First-principles data

With PET-OMat-S (machine-learned potential), we obtain for TaP [P-6m2] an elastic stiffness c44 of 192.6 GPa, a Hill-averaged Poisson ratio of 0.236, a longitudinal acoustic velocity (polycrystalline average) of 5.755 km/s, a vt (polycrystal) of 3.381 km/s and a Debye temperature from elastic constants of 443.4 K.

With PET-OMAD-S (machine-learned potential), we obtain for GaAlSb2 [C2/m] (-1% (001) biaxial strain) a strain-induced change in total energy of 1.103 meV per atom and an avg. in-plane stress (+ = tension) of -0.784 GPa.

Calculations on ZnZrO2Se [P4/mmm] with DFT (LDA) yield a formation energy of -1.85 eV atom⁻¹.

With DFT (LDA), we obtain for NbRu2Al [P4/mmm] (+4.5% shear strain between [110] and [001]) a lowest ω_opt(Γ) (< 0 if imaginary) of 160.2 cm-1.